Calculated properties

[MS-PBEl] cubic BaSrBiSbO6 (space group F-43m, no. 216): calculated smallest direct gap = 2.927 eV